DFT results

r²SCAN gives yttrium monoarsenide (space group P-6m2) a mass per unit volume of 5.34 g cm⁻³, an E_compound − E_competing phases of 336 meV per atom and a density of states at the Fermi level of 0.03 per eV per atom. In experiments on YAs (Fm-3m), the density is 5.59 g/cm³ (298 K).
r²SCAN gives CePd6O8 (space group Immm) a largest principal value of the r2SCAN BTE lattice thermal conductivity tensor at room temperature of 24.76 W/mK and an increase in κL from natural abundance to isotopically pure at room temperature in r2SCAN of 4.3 %.
r2SCAN+U predicts that Cu2BeO2 (space group I4/mmm) has an atomic volume of 13 Å^3/atom.
r2SCAN, initial state alone predicts that Ca2TiNbO6 (space group P2_1/c) (element: Nb) has a mean initial-state Nb 3d5/2 core-level binding energy of 205.62 eV and a maximum Nb 3d5/2 BE difference between sites (initial-state estimate) of 0.00 eV.
HSE06, on the structure from r2SCAN, of the electrons alone, at long wavelengths gives gadolinium(III) oxide (space group C2/m) a refr. index of 2.022 and a n_max − n_min of 0.053. As measured, Gd2O3 (cubic, Ia-3) has a refractive index of 1.96 (single crystal, at 589 nm, 298 K).
r2SCAN+rVV10 predicts that Sr2GeMoO6 (space group P4/mmm) (wavelength: 633, thickness: 10) has a smallest principal plasma frequency ħω_p of 0.34 eV, a second-highest principal plasma energy divided by the highest of 0.33, a photon-energy span of the optically clear window above the lowest-lying plasmon mode of 0.02 eV, a reflectance (633 nm) of 47 %, a −Re(ε)/Im(ε) at a wavelength of 633 nm of 0.82 and a lightness L* of 51.
r²SCAN predicts that Sr4PtBi2 (space group I-42d) has a mass per unit volume of 6.59 g cm⁻³, an E_compound − E_competing phases of 69 meV per atom and a cohesive energy of the solid of 3.47 eV per atom.
r2SCANh predicts that Sr2Ga2O5 (space group Pbca) has a formation enthalpy of -2.6 eV per atom.
r2SCAN, for one domain at 0 K predicts that boric oxide-II has an absolute value of the piezoelectric charge constant d33 along the c axis of 1.6 pC/N.
r²SCAN predicts that the (3-1-21) surface of Tl3TeO6 (space group R3) has a specific surface energy of 0.3 J/m2.
r2SCAN+rVV10 gives Sc5SbTe5 (space group C2/m) an atomic volume of 27 Å^3/atom.
r2SCAN+U predicts that V2Mo2O11 (space group C2) has a bulk elastic modulus of 82 GPa.